NiIn₁₅Se₁₆S₈ in Cm, No. 8 was studied in DFT-HSE06, where its computed E_g equals 1.25 eV.